Calculated properties

r2SCAN gives Ba4O6Pd (R-3c) (at 300 K) a 50% quantile of the κ_L-weighted phonon frequency distribution of 46 cm-1 and a 90% quantile of the κ_L-weighted phonon frequency distribution of 168 cm-1.
r2SCAN predicts that BBaFO3Zn (P-6) has a largest electro-optic tensor element r_ij of 1.97 pm/V, a maximum n³r of 10.0 pm/V and a highest n³r normalized by the relative permittivity in the field direction of 1.13 pm/V.